When the reaction Rh(cyclo[C(CH2)CHCHCHCH])* → Rh* + cyclo[C(CH2)CHCHCHCH]* on Rh(100) is calculated with rev-vdW-DF2, the breaking Rh-C bond distance at the TS is 2.42 Å, the rigid-slab imaginary frequency at the first-order saddle point, given as a positive number is 40 cm⁻¹, the q_Bader(ads) at the TS is -0.26 e and the zero-point energy correction to the forward activation energy is -0.02 eV.